fcc Cu Σ5(210)[001] symmetric tilt grain boundary with substitutional Au, 1 Au/(0.14 nm² GB), tension ⊥ GB, T = 0 K, fixed lateral cell, 30-site bicrystal, min. width 3.6 Å, GB–GB distance 12 Å, ε vs. clean bicrystal length, tension > 0; RPBE; normal traction at 18% strain: 13.9 GPa; normal traction at 21% strain: 14.6 GPa